r²SCAN+rVV10//rev-vdW-DF2 gives the reaction MoO2Cl2* → MoO2Cl* + Cl* on Mo(110) precovered with 14.3 Al per nm² (1.12 nm² cell) (remark: the same calculation in rev-vdW-DF2 missed its lab check on clean surfaces' barriers) an energy of the transition state relative to the gas-phase reactant of -3.91 eV and an energy of the transition state less that on the clean surface, both relative to the gas of 1.14 eV.
RPBE//rev-vdW-DF2 gives *Ru(CO)5 → *Ru(CO)4 + *CO on Ru(0001) (CO precoverage 7.5 nm⁻²) (1.59 nm² of surface per periodic cell) (remark: the saddle has no imaginary mode on a rigid slab) an energy of the transition state relative to the gas-phase reactant of 0.16 eV and an energy of the transition state less that on the clean surface, both relative to the gas of 2.39 eV.